C12CuN12Na11O12 in C2, (311) surface plane by r²SCAN -> surface energy 0.37 J/m²
inverse perovskite Ba3OSi, (111) surface plane by r²SCAN+rVV10 (remark: perhaps lowered by a distortion) -> surface energy 0.55 J/m²